compound	space group	functional	volume [Å³/atom]
Ta6Mo5Zn	Immm	r2SCAN	16.6
orthorhombic Cr₂Mo	#63	r2SCAN	13.6
monoclinic IrMg₆Pt₅	#10	r2SCAN	15.3
monoclinic Ca₂F₈GaIn	#10	r2SCAN	15.4
orthorhombic Al₂Ge₂Sr₃	#71	r2SCAN	28.3
cubic ordered Sr₀.₅Ca₀.₅Ni₂	#216	r2SCAN	15.8
Sr2YTcO6	P21/c	r2SCAN	13.8
monoclinic Cs₂Li₂O₄Pu	#12	r2SCAN	16.5